Calculated properties

| compound | space group | method | remark | energy of mixing from In3NPAs and In3NPSb in the Cm structure [meV/atom] |
|---|---|---|---|---|
| triclinic In$_6$N$_2$P$_2$SbAs | P1 | LDA | doubtful: it includes the strain energy of another functional's geometry | 5.372 |